First-principles data

We ran DFT (PBEsol) on AcCsTeSe (R3m, no. 160) (uniaxial strain ∥ [112̄0]: +1%) and found that its elastic strain energy is 0.463 meV per atom and its applied uniaxial stress (σ > 0 for tension) is 0.363 GPa.
We ran r2SCAN+D4 on ZnBe₃Se₄ (P4̄3m, no. 215) (+1.5% equibiaxial strain in (110), other strain components zero) and found that its elastic strain energy is 4.771 meV per atom and its average in-plane stress (tensile positive) is 2.683 GPa.
When AlIn₂N₃ (P3̄m1, no. 164) (-2.4% equibiaxial strain in (0001), other strain components zero) is calculated with DFT (r2SCAN), the elastic strain energy is 23.19 meV per atom and the average in-plane stress (tensile positive) is -14.18 GPa.
We ran DFT-LDA on CuPN₂ (I4̄2d, no. 122) (uniaxial strain ∥ [001]: -1.2%) and found that its elastic strain energy is 0.989 meV per atom and its applied uniaxial stress (σ > 0 for tension) is -2.782 GPa.
We ran DFT (r2SCAN) on B19 MoIr (Pmma) (-3% uniaxial strain along [001], other dimensions held) (remark: doubtful) and found that its elastic strain energy is 26.49 meV per atom.
When rhombohedral LaGaO3 (R-3c) (-2% uniaxial strain along [0001]) is calculated with DFT (PBEsol), the elastic strain energy is 4.080 meV per atom and the applied uniaxial stress (σ > 0 for tension) is -5.410 GPa.
We ran PET-OMat-S (machine-learned potential) on HgCdS₂ (P3m1, no. 156) ((0001) in-plane biaxial strain of +1.2%) and found that its elastic strain energy is 2.098 meV per atom and its average in-plane stress (tensile positive) is 1.047 GPa.
We ran DFT (r2SCAN) on ZrCaGeO₅ (C2/c, no. 15) ((001) in-plane biaxial strain of +0.8%) and found that its elastic strain energy is 1.107 meV per atom and its average in-plane stress (tensile positive) is 1.637 GPa.
When Al₂PdIr₂FeTi₂ (P4̄m2, no. 115) ((001) in-plane biaxial strain of +2%) is calculated with SevenNet-l3i5 (machine-learned potential), the elastic strain energy is 3.622 meV per atom and the average in-plane stress (tensile positive) is 2.333 GPa.
We ran DFT (r2SCAN) on Ag₃AsO₄ (P4̄3n, no. 218) ((001) in-plane biaxial strain of +3%) and found that its elastic strain energy is 6.638 meV per atom and its average in-plane stress (tensile positive) is 2.313 GPa.
When Mo₂WSe₂Te₄ (P3m1, no. 156) (+2% equibiaxial strain in (0001), other strain components zero) is calculated with r2SCAN+rVV10+SOC, the elastic strain energy is 10.54 meV per atom and the average in-plane stress (tensile positive) is 3.292 GPa.
When Zn₂Cd₃STe₄ (Cm, no. 8) ((010) in-plane biaxial strain of -3.6%) is calculated with Stillinger-Weber (force field), the elastic strain energy is 23.15 meV per atom and the average in-plane stress (tensile positive) is -3.623 GPa.